First-principles data

Pd on Te's site in free-standing monolayer 2H-MoTe2 by rev-vdW-DF2 (remark: not checked against measurements) => formation energy when neutral (from fcc Pd and solid Te) 2.01 eV